First-principles data

amorphous HfO2 surface with an OH density of 6.7 nm⁻², reaction O-H* + MoO2Cl2 → O-MoO2Cl* + HCl at a full inhibitor layer of acetylacetone (enol) (bound by Hacac + OH* → C5H7O2* + H2O; 3.3 per nm²), cell footprint 1.19 nm² by HSE06-D3(BJ)//r2SCAN+rVV10 (remark: not checked against measurements; one patch of a glass that a learned potential made) => reaction energy to the adsorbed products, relative to the separated reactants -0.25 eV, ΔE_rxn (separated reactants → separated products) 0.14 eV
cubic trimolybdenum silicide (Pm-3n, cubic), self-supporting film (orientation (110), thickness 0.78 nm), 9 atomic layers, Si-terminated on both sides, T = 300 K, transport along [001] by PBEsol + non-self-consistent spin-orbit coupling on rescaled r2SCAN geometries (remark: not checked against measurements) => ballistic conductance per unit width for a Fermi level shift of -0.2 eV 3.74 G₀/nm, ballistic conductance per unit width for a Fermi level shift of -0.1 eV 5.00 G₀/nm, ballistic conductance per unit width for a Fermi level shift of +0.1 eV 5.57 G₀/nm, ballistic conductance per unit width for a Fermi level shift of +0.2 eV 6.22 G₀/nm
a-InGaZnO4 at a low density of 5.53 g/cm³, Ga atom (bonded to 4 O; 3.51 Å from the defect) at an O vacancy holding two H (charge +2; as one H on metal and a hydroxyl; the missing O was bonded to 1 In, 1 Ga and 1 Zn; nearest metals Zn at 1.9 Å, In at 2.1 Å, Ga at 2.7 Å, Zn at 3.4 Å and Zn at 3.4 Å) by r2SCAN meta-GGA (remark: not checked against measurements; a learned potential made the glass; without the cell's charged background, about 0.2 eV higher per unit of positive charge; with the core hole its sign may differ) => initial-state contribution to the Ga 1s binding energy shift from the average over Ga atoms in the defect-free film 0.34 eV, initial-state contribution to the Ga 1s binding energy shift, referenced to the same atom with no defect present 0.12 eV
surface-fluorinated rutile SnO2(110) with F in terminal (4.7 nm⁻²) and bridging (4.7 nm⁻²) sites, plus 2 F in place of each of 1.6 O atoms per nm², simulation cell with a 1.29 nm² cross-section parallel to the surface by r2SCAN+rVV10 (remark: a rebuilt layer, which a real surface needn't reach; from a provisional projection; sensitive to the slab's thickness) => mean ICOHP of the intact back bonds to F, O before the modification (lifted surface Sn bonded to 2 F of the added atoms) -4.30 eV, mean ICOHP of the intact back bonds to F, O after the modification (lifted surface Sn bonded to 2 F of the added atoms) -4.21 eV
TaN (P-6m2), WC-type structure, under a constant hydrostatic pressure of 8 GPa, in tension along [2-1-10], other stresses relaxed, stress and strain counted from the hydrostatic state by RPBE => true stress at 15% elongation 55.3 GPa, true stress at 17.5% elongation 59.4 GPa, true stress at 20% elongation 62.1 GPa, true stress at 22.5% elongation 63.1 GPa, true stress at 25% elongation 63.1 GPa, true stress at 26.2% elongation 62.9 GPa
alpha-quartz silicon dioxide (P3221, trigonal), (V_O–B_Si) defect complex, charge 0, C1 symmetry, local vibrational mode: the 2nd highest of 4 by HSE06 at r2SCAN's lattice (remark: its lab check passed, but had no case like this) => ω_harm 1365 cm-1
the gas-phase ion-pair formation e⁻ + CoI(CO)2 → Co(CO)2⁺ + I⁻ + e⁻ by ωB97M-V//ωB97X-D3(BJ) (remark: not checked against measurements) => thermodynamic threshold energy at 0 K 6.47 eV
hydrolytic breaking of the Si-Si bond by aqueous acid (H3O⁺) in silicon modeled as the cluster SiH(SiH3)2-SiH3, 3 extra explicit H2O, [etchant] = 1 M, direct route, no adduct by r2SCAN-D4/SMD//B3LYP-D4 (remark: this method missed its lab check; probably too high, as the hydronium must stay beside the bond) => reactant-complex free energy at 25 °C, referenced to the free reactants 33.7 kJ/mol, relative free energy of the TS (Si-O formation, Si-Si cleavage and 2 H transfers, separated reactants = 0, 25 °C) 183.6 kJ/mol, Gibbs free energy change from the separated reactants to the product complex at 25 °C 2.1 kJ/mol
Re-doped Janus 2H-WSSe monolayer, Re on the W sublattice, free-standing by HSE06 hybrid DFT (remark: a hybrid suits the metal reservoir poorly; not checked against measurements) => E_f(q = 0), μ_Re = μ(hcp Re), μ_W = μ(bcc W) 1.65 eV
an isolated pair of neutral P and Zn atoms, lowest electronic state found, spin-unrestricted by scalar-relativistic r2SCAN => net number of unpaired spins at a separation of 1.1 Å 1, net number of unpaired spins at a separation of 1.2 Å 1, net number of unpaired spins at a separation of 1.3 Å 1, net number of unpaired spins at a separation of 1.4 Å 1, net number of unpaired spins at a separation of 1.5 Å 1, net number of unpaired spins at a separation of 1.6 Å 1
(0001)-oriented α-Al2O3 with a hydroxylated surface (15.3 bridging OH sites/nm²), band of the bend of OH bonded to two Al and Hf (mixed with the skeletal bend at CH bonded to two C; the 3rd highest in wavenumber of 3 such; 3 modes per cell) at the reacting site after the step O-H* + Hf(MeCp)2Me(OMe) → O-Hf(MeCp)2(OMe)* + CH4, cell covering 1.4 square nanometres by r2SCAN+rVV10 (remark: such values missed their lab check in r2SCAN+rVV10; the product may have lower forms) => intensity-weighted average harmonic wavenumber 862 cm-1
amorphous mixed oxide of indium, gallium and zinc in the atomic proportions 5:1:6, Zn atom (bonded to 4 O; 3.59 Å from the defect) at an O vacancy holding one H (charge +1; as H on metal; the missing O was bonded to 1 In, 1 Ga and 1 Zn; nearest metals Ga at 1.8 Å, In at 2.0 Å, Zn at 2.8 Å, In at 3.4 Å and Zn at 3.7 Å) by r2SCAN meta-GGA (remark: not checked against measurements; a learned potential made the glass; without the cell's charged background, about 0.2 eV higher per unit of positive charge; with the core hole its sign may differ) => initial-state contribution to the Zn 1s binding energy shift from the average over Zn atoms in the defect-free film -0.12 eV, initial-state contribution to the Zn 1s binding energy shift, referenced to the same atom with no defect present -0.01 eV
gaseous BCl2(OH2), name: aquadichloroboron by ωB97M-V//ωB97X-D3(BJ) (remark: not checked against measurements; spin-contaminated) => E(neutral) − E(anion) with both at the neutral equilibrium geometry 0.13 eV
surface reaction MoOI2_ads → MoI2_ads + O_ads on single-crystal Mo(111) by r2SCAN+rVV10//rev-vdW-DF2 (remark: the same calculation in rev-vdW-DF2 missed its lab check; a bond is so stretched that an adsorbate may be little more than its pieces) => activation energy from the adsorbed reactant 0.79 eV
ZnMe2 adsorbed on Si(111), with one H on each top Si atom, molecular adsorption, coverage 0.87 nm⁻² by ωB97M-V//r2SCAN+rVV10 (remark: not checked against measurements) => binding energy to the surface (negative if bound) -0.27 eV
tetragonal Ti2ReB2 (P4/mbm, tetragonal), cell and coordinates from the r²SCAN meta-GGA by r2SCAN + SOC + Boltzmann transport with a constant relaxation time (remark: the same calculation in r2SCAN missed its lab check on Hall coefficients for a constant mean free path; a component's sign depends on the scattering that is assumed; so anisotropic that a polycrystal's value can lie far from the mean) => 295 K ordinary Hall coeff. (low field, B along a, − for electrons, + for holes) 1.24 ×10⁻¹⁰ m³/C, low-field ordinary Hall coefficient R_H at 295 K for B ∥ c 1.68 ×10⁻¹⁰ m³/C, ordinary Hall coefficient R_0 in the weak-field limit at 295 K, averaged over directions (negative for electron-like carriers) 1.39 ×10⁻¹⁰ m³/C